Calculated properties

optB88-vdW gives a (100)-oriented tetragonal cobalt palladium phosphide CoPdP surface in P4/nmm, tetragonal (slab thickness = 7.1 Å) (remark: doubtful) a density of states within about 0.2 eV of the Fermi level of 0.567 states/eV per atom.
PET-OMat-S (machine-learned potential) gives a neutral Zr antisite on the Mo site in monoclinic zirconium tungsten molybdenum carbide Zr$_2$WMoC$_4$ in P2/m, monoclinic (32 atoms per supercell, pure elements as reference) a formation energy of -1.71 eV.
PET-OMat-S+D3(BJ) (machine-learned potential) gives monoclinic CsRbSb2S4(100) in C2, #5 (11.8 Å film) a surface energy of 0.31 J/m².
HISS+SOC gives a (100) film of SrPdAuAs2 (about 9 Å thick (on the ordered crystal's own axes), with Ag for the outermost Au) a density of states within about 0.2 eV of the Fermi level of 0.304 states/eV per atom.
OFR2 predicts that tetragonal PuOI in P4/nmm, tetragonal has a largest spin moment on one atom of 4.968 μB.
HSE06 predicts that the (110) surface of Rb2CaBr4 in C2/m (8.2 Å film) has a calculated smallest direct gap of 5.282 eV.
HISS gives trigonal radium gallium arsenide RaGaAs in P3m1, trigonal a calculated smallest direct gap of 1.005 eV and a hole mass (harmonic mean over directions) of 0.241 m_e.
PBEsol predicts that a neutral Pt-on-As antisite in PtSbAs in P213 (48-atom cell, from the pure elements) has a formation energy of 1.84 eV.